First-principles data

r2SCAN+rVV10 predicts that NbNaTe2 in #11 has a formation energy per atom of -0.74 eV/atom.

r2SCAN+rVV10 gives RbSbOF4 in #11 a formation energy per atom of -2.63 eV/atom.

r2SCAN+rVV10 predicts that SnLa3LiTe3 in #11 has a formation energy per atom of -1.50 eV/atom.

r2SCAN meta-GGA predicts that Lu2HfS5 in Cmcm has a formation energy per atom of -2.06 eV/atom.

r2SCAN+rVV10 gives Rb3TaTe4 in Pnma a formation energy per atom of -0.98 eV/atom.

r2SCAN meta-GGA predicts that TlSi15As in #156 has a formation energy per atom of 0.03 eV/atom.

r2SCAN+rVV10 predicts that Ni2Zn3F14 in #148 has a formation energy per atom of -2.08 eV/atom.

r2SCAN meta-GGA gives Ba2NiSn3 in P-62m a formation energy per atom of -0.43 eV/atom.

r2SCAN+rVV10 predicts that Sn2LiTe3 in #166 has a formation energy per atom of -0.44 eV/atom.

r2SCAN+rVV10 gives KNaSbAsF10 in #1 a formation energy per atom of -2.66 eV/atom.

r2SCAN+rVV10 gives IrAsTe in #198 a formation energy per atom of -0.52 eV/atom.

r2SCAN+rVV10 gives RhTlTe2 in #166 a formation energy per atom of -0.36 eV/atom.

r2SCAN meta-GGA predicts that Sr3LaBiSe3 in I-43m has a formation energy per atom of -2.06 eV/atom.

DFT (PBEsol) predicts that Pr3Sm2Ge3 in P63/mcm has a formation energy per atom of -0.73 eV/atom.

HSE06 hybrid DFT predicts that HfBaNaSbO6 in #11 has a formation energy per atom of -2.53 eV/atom.

r2SCAN meta-GGA gives Zn2SiO4 in #148 a formation energy per atom of -2.26 eV/atom. In the lab, it shows a formation enthalpy of -1636.7 kJ/mol (298 K).